Calculated properties

Task: estimate the PET-OMAD-S (machine-learned potential) result for a (001)-oriented surface of C11b CuHf$_2$ (16.5 Å slab).
Answer: surface energy 2.28 J m⁻²

Q: What does PET-OMAD-S (machine-learned potential) give for cubic ordered Sn$_{0.75}$Si$_{0.25}$C in P-43m, cubic?
A: The B$_0$ is 148 GPa.

Q: What does DFT-r2SCAN give for the (100) surface of Ga2AlAsSb2 in Imm2 (6.4 Å film)?
A: The ⟨d$_{NN}$⟩ is 2.559 angstrom, the extent of the slab's atomic coordinates along the surface normal is 4.876 angstrom and the shortest interatomic distance is 2.447 angstrom.

Q: What does DFT (LDA) give for a (11-20)-oriented surface of hexagonal indium nitride (5.3 Å slab)?
A: The EA is 5.02 eV.
Experimentally, InN (P63mc) has an electron affinity of 5.8 eV.

Task: estimate the DFT-PBE result for a neutral missing Mg atom (VMg) (next to 4 Te) in monoclinic ordered Mg$_{0.4}$Hg$_{0.6}$S$_{0.2}$Te$_{0.8}$ in Cm, monoclinic (30-atom supercell).
Answer: average outward displacement of the defect's nearest neighbors -0.251 angstrom and maximum host-atom displacement 0.364 angstrom

Q: What does DFT (LDA) give for a Bi atom occupying a Mg lattice site (BiMg) (site 1 of 2) in tetragonal ordered Mg$_{0.6}$Zn$_{0.4}$O in I4/mmm, tetragonal (1 out of 15) (remark: doubtful: it includes the strain energy of another functional's geometry)?
A: The substitution energy E$_{sub}$ is 7.99 eV.

Q: What does PBE+D3(BJ) give for a two-dimensional (2D) nanosheet of 3R-molybdenum diselenide in R3m, rhombohedral (2-layer)?
A: The ⟨d$_{NN}$⟩ is 2.529 angstrom, the thickness between the outermost atoms is 9.712 angstrom and the avg. interlayer spacing is 6.360 angstrom.

Q: What does DFT-PBE give for chalcopyrite CuGaSe2 in I-42d?
A: The a is 5.678 angstrom and the c lattice constant is 11.27 angstrom.
Measurements on CuGaSe2 (I-42d) find a = 5.607, c = 11.054 Å (chalcopyrite).

Task: estimate the DFT-PBEsol result for a Pd atom occupying a Ni lattice site (PdNi) (site 4 of 4) in trigonal CuNi$_4$Co$_3$ in P3m1, trigonal (dopant: Pd, 25%).
Answer: a 2.517 angstrom, c lattice constant 16.27 angstrom, avg. dopant–NN distance (12 neighbors) 2.577 angstrom and relative variation of the volume per atom 6.241 %

Q: What does DFT-PBE give for monoclinic ordered Ge$_{0.2}$Si$_{0.8}$ in C2/m, monoclinic?
A: The a is 6.773 angstrom, the b lattice parameter is 3.912 angstrom and the c lattice constant is 16.10 angstrom.

Task: estimate the optB88-vdW result for orthorhombic Mo$_2$HfSi$_6$ in C222, orthorhombic (remark: doubtful: it includes the strain energy of another functional's geometry).
Answer: ΔH$_f$ -0.28 eV per atom

Task: estimate the rev-vdW-DF2 result for Bi substituting for Mn in H2MnO2 in C2/m (1 in 6).
Answer: a 5.973 angstrom, b lattice parameter 3.450 angstrom, c lattice constant 4.587 angstrom, avg. dopant–NN distance (6 neighbors) 2.502 angstrom and relative variation of the volume per atom 7.668 %